DFT results

crystal & space group & method & result \\
\hline
CGeTiV & P-3m1, no. 164 & DFT (r2SCAN) & volume per atom 12.5 Å^3/atom \\
AgIn4Pt3Sr2 & P-4m2, no. 115 & DFT (r2SCAN) & strontium 4d density of states at the Fermi energy per eV per strontium atom 0.46; platinum 5d density of states at the Fermi energy per eV per platinum atom 0.27; silver 4d density of states at the Fermi energy per eV per silver atom 0.054; indium 5s density of states at the Fermi energy per eV per indium atom 0.071; indium 5p density of states at the Fermi energy per eV per indium atom 0.55 \\
BaMgRhZn2 & P4/mmm, no. 123 & DFT (r2SCAN) & barium 5d density of states at the Fermi energy per eV per barium atom 1.13; rhodium 4d density of states at the Fermi energy per eV per rhodium atom 0.22; zinc 3d density of states at the Fermi energy per eV per zinc atom 0.009 \\
InRuZr6 & R-3, no. 148 & DFT (r2SCAN) & modulus of elasticity in shear 49.5 GPa; tensile modulus 127 GPa; ν 0.28; ρ 7.33 g/cm³; hydrostatic bulk modulus 96.8 GPa; A^U 0.17 \\
AsCdO5Tl & C2/c, no. 15 & DFT (r2SCAN) & nearest-neighbour bond length d(As–O) 1.69 angstrom; nearest-neighbour bond length d(Tl–O) 2.06 angstrom; nearest-neighbour bond length d(Cd–O) 2.12 angstrom \\
Zr2Ru & Cmcm & DFT (r2SCAN) & density of states at the Fermi energy 0.68 per eV per atom \\
cesium chromium trichloride & C2/c, no. 15 & r2SCAN+U+rVV10 & energy offset ΔE to the next same-spin valence band 1.02 eV \\
Ba2In2O5 & Ima2 & DFT (r2SCAN) & V_zz(Ba) 6.37 ×10²¹ V/m²; asymmetry parameter of the electric field gradient at Ba 0.45; size of the Ba NMR quadrupolar coupling C_Q 36.4 MHz; highest zero-field quadrupole resonance frequency of the Ba nuclei 18.8 MHz \\
AcAlO6Pu & P312, no. 149 & r2SCAN shifted to the HSE06 gap & static index of refraction (electronic only) 2.05; high-frequency dielectric constant 4.20; refractive index n (λ = 589 nm) 2.13; Δn(λ → ∞) 0.168; double refraction for 589 nm light 0.217; Abbe's number 14 \\
C2InNb4S & P-6m2, no. 187 & DFT (r2SCAN) & ω_p 4.39 eV; Fermi velocity v_F (rms) 5.58 ×10⁵ m/s; resistivity–mean free path product (ρλ) 15.1 ×10⁻¹⁶ Ω m²; ħω_p,min 2.10 eV; maximum Drude plasma frequency 5.17 eV; product of resistivity and electron mean free path along the most favourable axis 11.2 ×10⁻¹⁶ Ω m² \\
Fe2IrPt & I4/mmm, no. 139 & DFT (r2SCAN) & density of states at the Fermi energy 0.51 per eV per atom \\
Ba3O12Sb2SrY2 & R3, no. 146 & DFT (r2SCAN) & bulk modulus B_0 142 GPa \\
RbK2UTe4 & P2/m & r2SCAN+rVV10 & m_h at 8° to the (001) plane normal 1.1 mₑ; hole effective mass along b 1.1 mₑ; hole band mass in a direction inclined at 8° to [100] 1.4 mₑ \\
F6Na3Pb & R3, no. 146 & r2SCAN shifted to the HSE06 gap & ordinary index n_o at 589 nm (E ⊥ c) 1.41; refractive index along the c axis at 589 nm 1.33 \\
Cs2Cu2S4Ti & P4_2/mcm, no. 132 & hybrid DFT (HSE06) & calculated energy gap 2.54 eV \\
BFO3Pb2 & P6_3/m, no. 176 & r2SCAN with spin–orbit coupling & energy separation of the spin-split valence bands 0.00 meV; valence-band spin-splitting strength α_v 0.00 eV Å; spin splitting of the conduction band 0.00 meV; spin-splitting coefficient α for conduction electrons 0.00 eV Å \\